Calculated properties

Compound	Symmetry	Functional	Heat of formation [eV per atom]
Ca23HgSb8(BO3)8	No. 156	r2SCANh	-2.57
SrCu2Ge2	No. 139	r2SCAN	-0.40